Simulation summary

| crystal | case | theory | remark | shortest distance from La to F [Å] | mean change in the bond vectors far from the dopants [Å] |
|---|---|---|---|---|---|
| unsupported (100) nanosheet comprising 6 cationic layers of orthorhombic Pca21-Hf0.5Zr0.5O2 | polar axis c, Hf and Zr in alternate planes, 1×2 cell, bare, doped with 1 La for Hf and 1 F for O per 51 Å² cell, dopants in the middle layers | r2SCAN+rVV10 | not checked against measurements | 2.31 | 0.04 |